Calculated properties

PBE predicts that rhombohedral BaTiNi<sub>2</sub>Sb<sub>2</sub> in R3m (+1% [0001] uniaxial strain) has a near-Fermi-level density of states (DOS, window half-width ≈ 0.2 eV) of 0.458 states/eV per atom. PBE gives SnSiO4 in P63 a lowest optical phonon frequency at Γ (imaginary shown as negative) of -64.61 1/cm. WC gives tetragonal ScGaN<sub>2</sub> in P4/mmm (remark: doubtful) a near-Fermi-level density of states (DOS, window half-width ≈ 0.2 eV) of 0.024 states/eV per atom. r2SCAN gives trigonal Cu<sub>2</sub>InAlO<sub>4</sub> in P-3m1 (remark: doubtful: it includes the strain energy of another functional's geometry) a formation energy per atom of -1.72 eV/atom.